Simulation summary

Calculations on 1,2-ethanedithiol adsorbed on methylated amorphous SiO2 (a model of SiOCH), with 2.8 Si-CH3 and 1.4 OH per nm² (1.45 nm² cell, gas at 10 Pa) with transition-state theory on ωB97M-V//r2SCAN+rVV10 (remark: not checked against measurements; one patch of a glass that a learned potential made; the slab may have a lower form) yield a log10 θeq of the intact molecule at 250 °C, neglecting reactions of -5.2.
With scalar-relativistic r2SCAN, we obtain for a pair of neutral He and Au atoms in vacuum (lowest electronic state found, spin-unrestricted) a ⟨S^2⟩ at 0.35 Å separation of 0.75, a ⟨S^2⟩ at 0.4 Å separation of 0.75, a ⟨S^2⟩ at 0.45 Å separation of 0.75, a ⟨S^2⟩ at 0.5 Å separation of 0.75, a ⟨S^2⟩ at 0.6 Å separation of 0.75 and a ⟨S^2⟩ at 0.7 Å separation of 0.75.
Calculations on interstitial P at the Σ7 (321)[-111] symmetric tilt grain boundary in bcc W (one P atom per 0.38 nm² of boundary, pulled along its normal at 0 K with the lateral lattice held, 60-site bicrystal 5.5 Å across at its narrowest with boundaries 13 Å apart) with PBEsol (remark: not checked against measurements; usually a few % past an instability) yield a theoretical tensile strength from the maximum of the normal stress–strain curve of 31.2 GPa.
Calculations on a free-standing (101) slab of tetragonal (P42/nmc) HfO2 with 6 cation layers (indexed on a 3.6 × 3.6 × 5.2 Å cell, bare, doped with 1 Zr for Hf per 45 Å² cell, dopants in the outermost cation layer) with r2SCAN on r2SCAN+rVV10 geometries (remark: not checked against measurements; the doped film is only metastable) yield a solution energy (taking up monoclinic ZrO2 and giving off monoclinic HfO2) of -0.181 eV per Zr and a vacuum-level offset of the doped film minus that of the undoped film (dopant-side face relative to the opposite face) of -0.03 eV.
Calculations on D8m pentatungsten trisilicide (r2SCAN structure) with LAK yield a ρλ along the a axis at constant λ of 15.1 ×10⁻¹⁶ Ω m², a ρλ along the c axis at constant λ of 17.5 ×10⁻¹⁶ Ω m² and a product of bulk resistivity and electron mean free path ρ0λ (constant λ, conductivity averaged over directions) of 15.9 ×10⁻¹⁶ Ω m².
With transition-state theory on rev-vdW-DF2//r2SCAN+rVV10, we obtain for the reaction AsH2C(CH3)3(g) → AsHC(CH3)3* + H* (dissociative adsorption) at neighbouring atoms of two dimers in one row (bare Si and bare Si) on bare Si(001)-2×1 surface (2.36 nm² cell) (remark: r2SCAN+rVV10 missed its lab check on barriers; the path was followed in a higher electronic state) a log₁₀ of the first-order rate constant for reaction from the adsorbed state, in s⁻¹, at 400 °C of 11.2, a log₁₀ of the first-order rate constant for reaction from the adsorbed state, in s⁻¹, at 600 °C of 11.6, a log₁₀ of the first-order rate constant for reaction from the adsorbed state, in s⁻¹, at 800 °C of 11.8 and a log₁₀ of the first-order rate constant for reaction from the adsorbed state, in s⁻¹, at 1000 °C of 12.0.
With RPBE//r2SCAN+rVV10, we obtain for the etch step *Ga + *OH + HF(g) → *Ga-F + H2O(g) (HF turning OH into H2O) on hydroxylated β-Ga2O3(010), with 5.8 terminal OH and 5.8 bridging OH per nm² (1.37 nm² cell) (remark: not checked against measurements; a better way to the gas may need less) a max(E_later − E_earlier) over all pairs of states on the reaction pathway, desorption included of 0.48 eV.
Calculations on the etch step (*Ge)2(*SiBr)GeBr → (*Ge)2GeBr2 + *Si (Br moving from its neighbour; once the site has reacted with 1 Br2) on bare Si0.5Ge0.5(100), with buckled dimers (p(2×2)) (1.22 nm² cell) with HSE06-D3(BJ)//r2SCAN+rVV10 (remark: not checked against measurements; one random arrangement of the alloy; other bonds change too; the product isn't quite the equation's) yield a reaction energy of 0.35 eV.